Computed values

Task: estimate the DFT (r2SCAN) result for Cs2YReN4 (space group P21/m).
Answer: mass density 5.79 g/cc and energy of cohesion 4.91 eV/atom

Q: What does r2SCAN+rVV10 give for Cu2MgTe2 (space group P-3m1)?
A: The mass density is 6.28 g/cc, the ΔE vs. competing phases is 103 meV per atom and the energy of cohesion is 3.37 eV/atom.

Q: What does DFT (r2SCAN) give for LiInSn2 (space group P4/mmm)?
A: The mass density is 6.20 g/cc, the ΔE vs. competing phases is 118 meV per atom, the energy of cohesion is 2.73 eV/atom and the total DOS at the Fermi energy is 0.41 per eV per atom.

Q: What does DFT (r2SCAN) give for Ti3In (space group Pm-3n)?
A: The mass density is 5.94 g/cc, the ΔE vs. competing phases is 18 meV per atom, the energy of cohesion is 4.29 eV/atom and the total DOS at the Fermi energy is 1.12 per eV per atom.

Q: What does r2SCAN+U give for Cu5ZnO8 (space group I-4m2)?
A: The mass density is 6.05 g/cc and the ΔE vs. competing phases is 78 meV per atom.

Q: What does r2SCAN+rVV10 give for Si2SbAs3 (space group Pbam)?
A: The mass density is 4.54 g/cc, the ΔE vs. competing phases is 16 meV per atom and the energy of cohesion is 3.68 eV/atom.

Q: What does DFT (r2SCAN) give for BeTaBO5 (space group P4/nmm)?
A: The mass density is 5.83 g/cc, the ΔE vs. competing phases is 90 meV per atom and the energy of cohesion is 6.87 eV/atom.

Q: What does r2SCAN+D4 give for Ti2NTe2 (space group I4/mmm)?
A: The mass density is 5.43 g/cc, the ΔE vs. competing phases is 191 meV per atom and the total DOS at the Fermi energy is 0.49 per eV per atom.

Q: What does DFT-PBEsol give for LaNiGe3 (space group I4mm)?
A: The mass density is 7.53 g/cc, the ΔE vs. competing phases is -34 meV per atom and the total DOS at the Fermi energy is 0.24 per eV per atom.

Task: estimate the DFT (r2SCAN) result for AlGe (space group P-1).
Answer: mass density 3.91 g/cc, ΔE vs. competing phases 51 meV per atom, energy of cohesion 3.68 eV/atom and total DOS at the Fermi energy 0.02 per eV per atom

Task: estimate the DFT (r2SCAN) result for NaSnBi3 (space group P21/m).
Answer: mass density 7.77 g/cc, ΔE vs. competing phases 66 meV per atom, energy of cohesion 2.33 eV/atom and total DOS at the Fermi energy 0.248 per eV per atom

Q: What does DFT (r2SCAN) give for m-HfO2?
A: The mass density is 10.10 g/cc, the ΔE vs. competing phases is -389 meV per atom and the energy of cohesion is 7.82 eV/atom.
Experiment gives HfO2 (P21/c) a density of 10.3 g/cm³ (monoclinic, powder) and a cohesive energy of 7.81 eV per atom (monoclinic, atomization enthalpy at 298 K, thermochemical cycle).

Q: What does DFT (r2SCAN) give for Sr3FeVReO9 (space group P63mc)?
A: The mass density is 6.34 g/cc, the ΔE vs. competing phases is 70 meV per atom, the energy of cohesion is 5.78 eV/atom and the total DOS at the Fermi energy is 0.23 per eV per atom.

Task: estimate the r2SCAN+rVV10 result for NaAl3(N3)N3 (space group Pmn21).
Answer: mass density 2.80 g/cc, ΔE vs. competing phases 137 meV per atom and energy of cohesion 5.05 eV/atom

Q: What does DFT (r2SCAN) give for LiZr3TaN6 (space group C2)?
A: The mass density is 6.65 g/cc, the ΔE vs. competing phases is 23 meV per atom and the energy of cohesion is 6.63 eV/atom.

Q: What does DFT (r2SCAN) give for ordered Mg0.2Zn0.8O (space group P3m1)?
A: The mass density is 5.14 g/cc, the ΔE vs. competing phases is 22 meV per atom and the energy of cohesion is 4.06 eV/atom.

Task: estimate the r2SCAN+U result for BaLaNiNbO6 (space group P21/m).
Answer: mass density 6.59 g/cc and ΔE vs. competing phases 57 meV per atom

Q: What does DFT (r2SCAN) give for AgPdAuO4 (space group P2/m)?
A: The mass density is 7.16 g/cc, the energy of cohesion is 3.40 eV/atom and the total DOS at the Fermi energy is 0.103 per eV per atom.

Task: estimate the DFT (r2SCAN) result for ZnGa2SiN4 (space group I-42m).
Answer: mass density 5.55 g/cc, ΔE vs. competing phases 11 meV per atom and energy of cohesion 4.65 eV/atom

Q: What does r2SCAN+D4 give for CdGeTe3 (space group R3m)?
A: The mass density is 6.82 g/cc and the total DOS at the Fermi energy is 0.575 per eV per atom.

Task: estimate the r2SCAN+U+rVV10 result for NiO2 (space group Pnma).
Answer: mass density 5.66 g/cc and ΔE vs. competing phases 186 meV per atom

Q: What does r2SCAN+U give for Bi2CdMnO6 (space group R3)?
A: The mass density is 8.57 g/cc and the ΔE vs. competing phases is 48 meV per atom.

Q: What does DFT (r2SCAN) give for Ba2Ti2GeO8 (space group Cmm2)?
A: The mass density is 4.50 g/cc, the ΔE vs. competing phases is 52 meV per atom and the energy of cohesion is 6.08 eV/atom.

Task: estimate the r2SCAN+rVV10 result for YPSe4 (space group P-1).
Answer: mass density 4.47 g/cc, ΔE vs. competing phases -31 meV per atom and energy of cohesion 4.10 eV/atom